First-principles data

Tl4Ga4SeSTe6 in Pm / PBEsol / formation energy -0.24 eV/atom
tetragonal Mn2CoSi in I4/mmm, no. 139 / r2SCAN (remark: doubtful; without LO-TO splitting) / ω_max(Γ) 349 1/cm